First-principles data

Task: estimate the AM05 result for Hg3CdSTe3 [Amm2] (+1.6% equibiaxial strain in (001)) (remark: without LO-TO splitting).
Answer: maximum zone-center phonon frequency (no LO-TO splitting) 223 cm^-1